| crystal | symmetry | system | method | remark | result |
|---|---|---|---|---|---|
| loss of a C atom from CCHCHCHC* to the Ru(10-11) surface, leaving CHCHCHC* + C* | - | - | r2SCAN+rVV10//rev-vdW-DF2 | not checked against measurements | Δ_rE for separately adsorbed species -0.58 eV |
| 2-atom cobalt cluster on the α-cristobalite SiO2(101) surface functionalized with 4.9 Si-CH3 groups/nm² | - | energetically best mounded or standing shape | r2SCAN+rVV10 | - | minimum intra-cluster Co-Co bond length 2.17 Å; distance to the nearest surface O atom 2.04 Å; net atomic charge summed over the cluster, Bader method 0.05 e; total Hirshfeld spin moment of the cluster 4.0 Bohr magnetons; energy to detach the cluster from the support with its shape held frozen (positive if bound) 0.94 eV |
| cubic In2O3 | - | substitutional P impurity at the O site, total magnetic moment 1 μB for q = +2 and 0 μB for q = +1 | HSE | it has rearranged away from the named sites; one charge is never the lowest (negative U); the host also self-traps holes; such barriers missed their lab check, and real ones can be far lower | classical hole capture barrier at charge +1 from the configuration coordinate diagram 0.22 eV; hole capture barrier from Marcus theory (initial charge state +1) 0.15 eV |
| bare Mo(110) | - | ordered monolayer of the phosphonic acid C10H6F17O3P (R-PO(OH)2 → RPO3* + H2, R = 1H,1H,2H,2H-perfluorodecyl), 3.58 molecules per nm², 1 per cell | optB88-vdW on rev-vdW-DF2 geometries | this kind of calculation missed its lab check; such changes were mostly too negative; noisy by about 0.05 eV | work function change upon coating -0.07 eV |
| bare TiN(100) | - | ordered monolayer of the carboxylic acid C11H5F17O2 (R-COOH → RCOO* + ½ H2, R = 1H,1H,2H,2H-perfluorodecyl), 3.74 molecules per nm², 2 per cell | BEEF-vdW on rev-vdW-DF2 geometries | this kind of calculation missed its lab check; such changes were mostly too negative | work function change upon coating 2.41 eV |
| isolated neutral Y–Ag diatomic system | - | energies in the center-of-mass system, classical scattering by the repulsive branch of the lowest state identified | scalar-relativistic MP2 | not checked against measurements; less sure, as one determinant describes the pair poorly | momentum-transport cross section for collisions at 100 eV 4.78 Å²; momentum-transport cross section for collisions at 300 eV 3.09 Å²; momentum-transport cross section for collisions at 1000 eV 1.78 Å²; momentum-transport cross section for collisions at 3000 eV 0.942 Å² |
| gaseous SnCl3(StBu) | - | name: (tert-butanethiolato)trichlorotin | r2SCAN-D4//ωB97X-D3(BJ) | not checked against measurements | vertical ionization potential 9.31 eV; adiabatic ionisation potential (AIP) 8.91 eV; EA_v 0.92 eV; EA_adiab 2.17 eV; negative-ion vertical detachment energy 3.27 eV |
| monoclinic InGaZnO4 | P2/m | Ga-on-Zn antisite paired with a Zn-on-Ga antisite, Ga and Zn ordered in rows, charge 0, atom: Zn with 5 O at 1.97 to 2.44 Å, part of the defect | HSE06 ΔSCF on r2SCAN geometries | such values missed their lab check, which had only other elements | binding-energy shift of the Zn 2p photoemission peak from its position in the defect-free material -0.05 eV |
| splitting of surface-bound SiH4 into surface-bound SiH3 and one hydrogen adatom on the molybdenum/silicon-terminated (110) face of tetragonal MoSi2 | - | - | harmonic transition-state theory on optB88-vdW//rev-vdW-DF2 | the same calculation in rev-vdW-DF2 missed its lab check on barriers | log10 of the forward rate coefficient in s⁻¹ at 200 °C 12.8; log10 of the forward rate coefficient in s⁻¹ at 300 °C 12.9; log10 of the forward rate coefficient in s⁻¹ at 400 °C 12.9; log₁₀(k_−1/s⁻¹), reverse step, per site with θ = 1 for each reacting adsorbate, T = 300 °C 12.3; log10 of the reaction probability per incident gas molecule at 300 °C 0.0 |
| ferroelectric LiTaO3 | - | As at an interstitial site | HSE | a lower state may be missing; this method missed its lab check | q_max (stable charge states) 5 e; lowest thermodynamically stable charge state -3 e |
| amorphous InGaZnO_x (In/Ga/Zn molar ratio 2/3/1) | - | In atom (bonded to 5 O and 1 H; to 6 O without the defect; 1.92 Å from the defect) at an O vacancy holding two H (charge +2; as one H on metal and a hydroxyl; the missing O was bonded to 2 In, 1 Ga and 1 Zn; nearest metals Ga at 1.8 Å, In at 2.2 Å, Zn at 2.5 Å, In at 2.5 Å and In at 3.6 Å) | HSE06 on r2SCAN geometries | such values missed their lab check, which had only other elements; a learned potential made the glass; the sign means little, as η is near 1 | C_Q(¹¹⁵In) 181 MHz |
| anatase TiO2 with 2 Er for Ti and 1 O vacancy in 16 formula units | - | lowest arrangement found, stress-free, space group P1, the ideal anatase cell's axes a ≤ b, single domain at 0 K and fixed strain | r2SCAN+rVV10 with PBEsol's Born charges and ε∞ | this method missed its lab check; the anatase cell is probably only metastable; functionals disagree on whether it's polar; seems to include a switch that may be irreversible; the cell is polar, so this may be a frozen ferroelectric's response | b-axis relative permittivity between −1 and +1 MV/cm 72.1; induced polarization along b at 1 MV/cm (stiffer sense) 4.33 μC/cm2; dielectric energy density at 1 MV/cm applied in the less easily polarised sense of the b axis 2.09 J/cm³; ΔP_b from 0 to 1 MV/cm (E ∥ b, softer sense) 8.26 μC/cm2; energy stored per unit volume in a 1 MV/cm field along the softer of the ±b directions 2.22 J/cm³ |
| the reaction N2* → 2 N* on Si-terminated C49-TiSi2(021) (axes a < c < b) | - | - | RPBE//rev-vdW-DF2 | the reactant is unbound in this method, so this means little | activation energy from the adsorbed reactant 0.13 eV |
| Si-I | - | Sc at an interstitial site, total magnetic moment 2 μB for q = +1 and 3 μB for q = 0 | HSE | the spin is unsure | configuration-coordinate difference ΔQ between the q = +1 and q = 0 equilibrium geometries 0.76 amu^½ Å; ΔR_max between charge states +1 and 0 0.05 Å |
| Si-Si scission by NH2O⁻(aq) (Si model cluster: SiH2(SiH3)-SiH3) | - | 3 extra explicit H2O, [etchant] = 1 M, associative pathway | ωB97M-V/SMD//B3LYP-D4 | this method missed its lab check | relative electronic energy of the product complex (separated reactants set to zero) -124.3 kJ mol⁻¹ |
| ZrBi | Cmcm | r2SCAN structure, axes a < b < c | r2SCAN + Boltzmann transport with a constant mean free path | this method missed its lab check | Hall carrier density at 295 K from the absolute value of the average Hall coefficient 1.29 ×10²² cm⁻³; 295 K Hall mobility per nm of MFP 1.56 cm²/(V s) |